{"formula": "vapor-phase ligand metathesis of GaH2(CH3) with BH3 giving GaH3 and BH2CH3", "xc": "ωB97X-D3(BJ)", "Ga-H distance (new bond in the first product) [Å]": 1.57, "Ga-H Mayer bond order (new bond in the first product)": 0.96, "Hirshfeld charge on the Ga in the first product [e]": 0.40, "B-C distance (new bond in the second product) [Å]": 1.56, "B-C Mayer bond order (new bond in the second product)": 1.16, "Hirshfeld charge on the B in the second product [e]": 0.18}